crystal  space group  case  method  remark  result
C-type yttrium oxide  -  Hf_Y–H_i, charge 0, on the Y site with 6 O at 2.28 Å, atom: Y with 6 O at 2.23 to 2.43 Å and 1 H at 2.28 Å, 2.3 Å from the defect  HSE06 ΔSCF on r²SCAN geometries  such values missed their lab check, which had only other elements  Y 3d XPS chemical shift vs. the equivalent site in the defect-free crystal 0.04 eV; Y 3d BE shift referenced to the mean over Y sites in the pristine host 0.01 eV
free-standing wurtzite (P6_3mc) AlN(0001) slab with 6 cation layers  -  2×2 cell, with 1 × (Cl⁻ added on the positive face and H⁺ added on the negative face) per 33 Å² cell, faces named by its polarization as cut  r²SCAN+rVV10  not checked against measurements; the film left that phase as it relaxed, and what it became depends on the search; the bare film is only metastable  adsorption energy ΔE_ads of HCl on the bare slab, normalized per pair of surface charges added (negative if stabilizing) -9.247 eV
RuAl(110) slab with one Sb atom substituted at the Ru site 2.1 Å below its Al/Ru-terminated surface  -  -  rev-vdW-DF2  -  vertical position of Sb above the clean surface's outermost atoms -1.96 angstrom; deviation of the antimony atom from the regular lattice position 0.15 angstrom; distance from the antimony atom to its nearest ruthenium neighbor 2.67 angstrom; distance from the antimony atom to its nearest aluminum neighbor 2.75 angstrom; net Bader charge of Sb -0.33 e; largest host-lattice atomic displacement u_max 0.49 angstrom
α-AlF3(01-12) at its sixfold site  -  reaction AlBr2* + F* + SiBr4(g) → AlBr3* + SiFBr3(g) at a top Al atom (originally bonded to 6 F), 1.92 nm² cell  HSE06-D3(BJ)//r²SCAN+rVV10  not checked against measurements; a state may be metastable  ligand uptake energy (negative = exothermic) 1.13 eV
Si(100)-(2×1):F with one F on each dimer atom  -  etch step (*Si)SiF3 + Cl(g) → *Si• + SiClF3(g) (Cl• breaking the last Si-Si back bond; once the site has reacted with 2 F2), 1.18 nm^2 surface supercell  transition-state theory on RPBE//r²SCAN+rVV10  r2SCAN+rVV10 missed its lab check on barriers; a barrierless path may exist; semilocal DFT tends to lower or remove radicals' barriers; without the halogen atom's spin-orbit coupling  log10 of the rate per empty site in s⁻¹ for gas-phase reactant at 1 Torr crossing the barrier at 25 °C 1.4; log10 of the rate per empty site in s⁻¹ for gas-phase reactant at 1 Torr crossing the barrier at 250 °C 2.7; log10 of the rate per empty site in s⁻¹ for gas-phase reactant at 1 Torr crossing the barrier at 600 °C 3.4
amorphous In-Ga-Zn oxide (In:Ga:Zn = 1:3:6)  -  O atom (bonded to 1 Ga and 3 Zn; 3.50 Å from the defect) at interstitial H (charge +1; as a hydroxyl; nearest metals Zn at 2.5 Å, Ga at 2.7 Å, In at 2.8 Å, Zn at 3.0 Å and Zn at 3.1 Å)  DFT (r2SCAN)  such values missed their lab check; a learned potential made the glass  ¹⁷O quadrupole coupling constant (C_Q) -2.00 MHz; η_Q 0.10
monoclinic hafnium oxide  -  S_O–Ti_Hf, charge -1, spin 1/2, on the O site with 3 Hf at a mean 2.08 Å, about C1 symmetry, nucleus: Ti with 5 O at 1.91 to 2.20 Å and 1 S at 2.31 Å, part of the defect and with the most spin  r²SCAN on HSE06 geometries  transition-metal guests' couplings missed their lab check; much of the isotropic part may be the PAW potential's error; the orbital term is left out, and may be large; in a test radical the isotropic part was over 25% off the all-electron value  isotropic hyperfine parameter a for ⁴⁷Ti 15.3 MHz
Cr/Rh(110) (single adatom)  -  -  DFT (PBEsol)  the same calculation in r2SCAN+rVV10 missed its lab check on barriers  minimum activation energy for surface diffusion by hopping 0.194 eV; surface migration energy by the hopping mechanism, second easiest direction 1.251 eV; surface exchange barrier 0.529 eV
baddeleyite (zirconia)  -  Sr_Zr–Ta_Zr, charge -2, spin 1/2, about C1 symmetry, nucleus: O with 1 Zr at 1.99 Å, 1 Ta at 2.00 Å and 1 Sr at 2.44 Å, 2.0 Å from the atom with the most spin  DD-PBE0 on HSE06 geometries  -  ¹⁷O hyperfine coupling (A_xx + A_yy + A_zz)/3 6.09 MHz; axial component of the ¹⁷O hyperfine tensor, (A∥ − A_iso)/2 -2.06 MHz; N↑ − N↓ in the atom's Voronoi cell 0.033 electrons
clean Ru(0001) surface  -  band of the C-H stretch of CH bonded to two C and Co (5 modes per cell) at the reacting site after the step CoCp(CO)2 → Co(C5H5)(CO)* + CO*, supercell cross-section 1.0 nm²  r²SCAN+rVV10  such values missed their lab check in r2SCAN+rVV10; the product may have lower forms  intensity-weighted mean harmonic frequency 3225 cm^-1; anharmonic wavenumber estimated from a Morse potential 3099 cm^-1; harmonic wavenumber after deuteration (H → D) 2394 cm^-1
α-quartz SiO2(10-10) with 7.6 × 10¹⁴ vicinal silanols cm⁻²  -  etch step (*O)3SiF + HCl(g) → (*O)2SiClF + *OH (HCl breaking the Si-O back bond), supercell cross-section 1.31 nm²  HSE06-D3(BJ)//r²SCAN+rVV10 with a CCSD(T) cluster correction  r2SCAN+rVV10 missed its lab check on barriers  intrinsic activation barrier (referenced to the adsorbed reactants) 2.32 eV; transition state energy E_TS referenced to the free reactants 1.83 eV; energy barrier for the reverse reaction 1.50 eV
Ni2Si (dinickel silicide)  Pnma  vacancy-mediated migration of palladium, substitutional on the Ni site, paired with a Ni vacancy, b < a < c setting  DFT (r2SCAN)  -  Bader charge of Pd in the lowest-energy configuration -0.55 e; Pd magnetic moment in the lowest-energy configuration 0 μ_B; defect-induced volume change upon relaxation, lowest-energy state 1.8 Å³; d_min(Pd-Si) in the lowest-energy configuration 2.38 angstrom; d_min(Pd-Ni) in the lowest-energy configuration 2.62 angstrom